| compound | symmetry | theory | result |
|---|---|---|---|
| ordered Hf0.5Zr0.5N | P-6m2, hexagonal | PET-MAD-S 1.6 (machine-learned potential) | elastic constant C44 148.9 GPa; Poisson's ratio (Hill average) 0.193; longitudinal speed of sound in a polycrystal 6.580 km/s; transverse speed of sound in a polycrystal 4.057 km/s; elastic Debye temperature 585.8 K |
| ordered Zn0.5Hg0.5S0.5Te0.5 | P3m1, trigonal | PET-OMat-S (machine-learned potential) | elastic constant C44 13.59 GPa; highest zone-centre vibration of the computed cell 270.8 cm⁻¹ |